Simulation summary

a collision-limit estimate on r²SCAN-D4//PBE0-D3(BJ) predicts that the gas-phase reaction SnH2(NMe3) → SnH2 + NMe3 (remark: not checked against measurements) has an upper bound on log10(k∞/s⁻¹) at 200 °C of 5.5, an upper bound on log10(k∞/s⁻¹) at 300 °C of 7.5 and an upper bound on log10(k∞/s⁻¹) at 400 °C of 8.9.